DFT results

crystal  system  method  average AIM (Bader) charge of Mg [e]
Mg and Ti co-doped wurtzite GaN (16.7% and 16.7% of cation sites, respectively)  (0001) film, -2% biaxial strain, one Ga32Mg8Ti8N48 SQS  r2SCAN+rVV10  1.70